Calculated properties

NiTaO4 (P2/c) was studied in r²SCAN+U (remark: may be too low, without LO-TO splitting), where its ω_max equals 810 cm-1.
Within r²SCAN+U+rVV10, MnMoTeO₆ (P2₁2₁2) is found to have an ω_max of 978 cm-1, a maximum longitudinal phonon frequency at the Gamma point of 976 cm-1, a centroid of the phonon DOS of 356 cm-1, a θD (from mean phonon frequency) of 682 K, a max. phononic bandgap width of 129 cm-1 and an E_ZPE of 66.1 meV/atom.
Within r²SCAN+U, NiTeO₄ (P2₁/c) is found to have an ω_max of 779 cm-1, a maximum longitudinal phonon frequency at the Gamma point of 778 cm-1, a centroid of the phonon DOS of 395 cm-1, a θD (from mean phonon frequency) of 757 K, a max. phononic bandgap width of 23 cm-1 and an E_ZPE of 73.4 meV/atom.
SrAl₂TeO₆ (C2/c) was studied in r²SCAN, where its ω_max equals 896 cm-1, its maximum longitudinal phonon frequency at the Gamma point equals 893 cm-1, its centroid of the phonon DOS equals 397 cm-1, its θD (from mean phonon frequency) equals 762 K, its max. phononic bandgap width equals 109 cm-1 and its E_ZPE equals 73.9 meV/atom.
Within r²SCAN+U, MgCo2SbO6 (R3) is found to have an ω_max of 694 cm-1, a maximum longitudinal phonon frequency at the Gamma point of 691 cm-1, a centroid of the phonon DOS of 399 cm-1, a θD (from mean phonon frequency) of 766 K, a max. phononic bandgap width of 48 cm-1 and an E_ZPE of 74.3 meV/atom.
Within r²SCAN, AgGa5Se8 (C2) is found to have an ω_max of 287 cm-1, a maximum longitudinal phonon frequency at the Gamma point of 287 cm-1, a centroid of the phonon DOS of 153 cm-1, a θD (from mean phonon frequency) of 294 K, a max. phononic bandgap width of 7 cm-1 and an E_ZPE of 28.5 meV/atom.
Within r²SCAN, Sr₂VN₃ (C2/c) is found to have an ω_max of 964 cm-1, a maximum longitudinal phonon frequency at the Gamma point of 964 cm-1, a centroid of the phonon DOS of 335 cm-1, a θD (from mean phonon frequency) of 643 K, a max. phononic bandgap width of 171 cm-1 and an E_ZPE of 62.3 meV/atom.
Within r²SCAN, ordered Ba₀.₅Sr₀.₅V₂N₄ (P3̄1m) is found to have an ω_max of 1035 cm-1, a maximum longitudinal phonon frequency at the Gamma point of 1035 cm-1, a centroid of the phonon DOS of 399 cm-1, a θD (from mean phonon frequency) of 765 K, a max. phononic bandgap width of 91 cm-1 and an E_ZPE of 74.2 meV/atom.
Within r²SCAN+U, RbWO(P₂O₇) (P2₁/c) is found to have an ω_max of 1297 cm-1, a maximum longitudinal phonon frequency at the Gamma point of 1297 cm-1, a centroid of the phonon DOS of 471 cm-1, a θD (from mean phonon frequency) of 904 K, a max. phononic bandgap width of 162 cm-1 and an E_ZPE of 87.7 meV/atom.
Ag2FeF5 (Immm) was studied in r²SCAN+U, where its ω_max equals 575 cm-1, its maximum longitudinal phonon frequency at the Gamma point equals 565 cm-1, its centroid of the phonon DOS equals 221 cm-1, its θD (from mean phonon frequency) equals 423 K, its max. phononic bandgap width equals 0 cm-1 and its E_ZPE equals 41.1 meV/atom.
Sr₄SnTe₅ (I4) was studied in r²SCAN+rVV10, where its ω_max equals 163 cm-1, its maximum longitudinal phonon frequency at the Gamma point equals 163 cm-1, its centroid of the phonon DOS equals 94 cm-1, its θD (from mean phonon frequency) equals 180 K, its max. phononic bandgap width equals 0 cm-1 and its E_ZPE equals 17.4 meV/atom.
double perovskite Bi₂FeCrO₆ was studied in r²SCAN+U, where its ω_max equals 676 cm-1, its maximum longitudinal phonon frequency at the Gamma point equals 676 cm-1, its centroid of the phonon DOS equals 309 cm-1, its θD (from mean phonon frequency) equals 592 K, its max. phononic bandgap width equals 45 cm-1 and its E_ZPE equals 57.4 meV/atom.
TbBS₃ (Pna2₁) was studied in r²SCAN, where its ω_max equals 900 cm-1, its maximum longitudinal phonon frequency at the Gamma point equals 900 cm-1, its centroid of the phonon DOS equals 300 cm-1, its θD (from mean phonon frequency) equals 575 K, its max. phononic bandgap width equals 342 cm-1 and its E_ZPE equals 55.8 meV/atom.
CrZrSnO₆ (P4₂nm) was studied in r²SCAN+U, where its ω_max equals 782 cm-1, its centroid of the phonon DOS equals 372 cm-1, its θD (from mean phonon frequency) equals 714 K, its max. phononic bandgap width equals 0 cm-1, its E_ZPE equals 69.2 meV/atom and its mass-specific isochoric heat capacity at 298 K equals 0.472 J/g·K.
Ac2NI2Cl (Ibam) was studied in r²SCAN+rVV10, where its ω_max equals 518 cm-1, its centroid of the phonon DOS equals 155 cm-1, its θD (from mean phonon frequency) equals 296 K, its max. phononic bandgap width equals 80 cm-1, its E_ZPE equals 28.7 meV/atom and its mass-specific isochoric heat capacity at 298 K equals 0.184 J/g·K.
ordered Ba₀.₅Sr₀.₅Te₀.₅Se₀.₅ (R3m) was studied in r²SCAN+rVV10, where its ω_max equals 175 cm-1, its maximum longitudinal phonon frequency at the Gamma point equals 175 cm-1, its centroid of the phonon DOS equals 98 cm-1, its θD (from mean phonon frequency) equals 189 K, its max. phononic bandgap width equals 0 cm-1 and its E_ZPE equals 18.3 meV/atom.
Ba₂CaF₆ (Immm) was studied in r²SCAN, where its ω_max equals 395 cm-1, its maximum longitudinal phonon frequency at the Gamma point equals 395 cm-1, its centroid of the phonon DOS equals 200 cm-1, its θD (from mean phonon frequency) equals 383 K, its max. phononic bandgap width equals 0 cm-1 and its E_ZPE equals 37.1 meV/atom.
Sr3ScCrO6 (R-3c) was studied in r²SCAN+U, where its ω_max equals 628 cm-1, its centroid of the phonon DOS equals 312 cm-1, its θD (from mean phonon frequency) equals 598 K, its max. phononic bandgap width equals 0 cm-1, its E_ZPE equals 58.0 meV/atom and its mass-specific isochoric heat capacity at 298 K equals 0.489 J/g·K.
CaCl₂·2H₂O (Pbcn) was studied in r²SCAN+rVV10, where its ω_max equals 3660 cm-1, its maximum longitudinal phonon frequency at the Gamma point equals 3660 cm-1, its centroid of the phonon DOS equals 855 cm-1, its θD (from mean phonon frequency) equals 1640 K, its max. phononic bandgap width equals 1882 cm-1 and its E_ZPE equals 159.0 meV/atom.
Within r²SCAN+rVV10, NpBr₃ (P6₃/m) is found to have an ω_max of 166 cm-1, a centroid of the phonon DOS of 106 cm-1, a θD (from mean phonon frequency) of 204 K, a max. phononic bandgap width of 0 cm-1, an E_ZPE of 19.8 meV/atom and a mass-specific isochoric heat capacity at 298 K of 0.204 J/g·K.
B₂AsP (P4̄m2) was studied in r²SCAN, where its ω_max equals 781 cm-1, its maximum longitudinal phonon frequency at the Gamma point equals 766 cm-1, its centroid of the phonon DOS equals 493 cm-1, its θD (from mean phonon frequency) equals 947 K, its max. phononic bandgap width equals 182 cm-1 and its E_ZPE equals 91.8 meV/atom.
NdSF (P4/nmm) was studied in r²SCAN, where its ω_max equals 413 cm-1, its maximum longitudinal phonon frequency at the Gamma point equals 409 cm-1, its centroid of the phonon DOS equals 211 cm-1, its θD (from mean phonon frequency) equals 406 K, its max. phononic bandgap width equals 6 cm-1 and its E_ZPE equals 39.3 meV/atom.
Within r²SCAN+rVV10, Eu₄OCl₆ (P6₃mc) is found to have an ω_max of 408 cm-1, a maximum longitudinal phonon frequency at the Gamma point of 408 cm-1, a centroid of the phonon DOS of 151 cm-1, a θD (from mean phonon frequency) of 290 K, a max. phononic bandgap width of 136 cm-1 and an E_ZPE of 28.1 meV/atom.
Pb6SeS5 (C2/m) was studied in r²SCAN+rVV10, where its ω_max equals 237 cm-1, its maximum longitudinal phonon frequency at the Gamma point equals 231 cm-1, its centroid of the phonon DOS equals 107 cm-1, its θD (from mean phonon frequency) equals 205 K, its max. phononic bandgap width equals 0 cm-1 and its E_ZPE equals 19.9 meV/atom.